{"formula": "o-hafnium(IV) oxide", "sg": "Pca21", "case": "Sr substituting for Hf complexed with an interstitial H atom, charge 0, spin 1/2, about C1 symmetry, nucleus: Hf with 7 O at 2.01 to 2.27 Å, 3.99 Å from the atom with the most spin", "xc": "HSE06 hybrid DFT", "remark": "this charge is never the stable one; the electron may be partly the host's own; the isotropic part lacks core polarization", "principal ¹⁷⁷Hf hyperfine value (smallest in size) [MHz]": 14.9, "principal ¹⁷⁷Hf hyperfine value (middle in size) [MHz]": 15.2, "principal ¹⁷⁷Hf hyperfine value (largest in size) [MHz]": 29.4}
{"formula": "hafnium(IV) silicate", "sg": "I41/amd", "case": "Si antisite on the Hf site complexed with a Si antisite on the Hf site, charge -1, spin 1/2, about C1 symmetry, nucleus: Hf with 8 O at 2.06 to 2.31 Å, 3.19 Å from the atom with the most spin", "xc": "HSE06 hybrid DFT", "remark": "this charge is never the stable one; the isotropic part lacks core polarization", "principal ¹⁷⁷Hf hyperfine value (smallest in size) [MHz]": 0.91, "principal ¹⁷⁷Hf hyperfine value (middle in size) [MHz]": 1.17, "principal ¹⁷⁷Hf hyperfine value (largest in size) [MHz]": 1.52}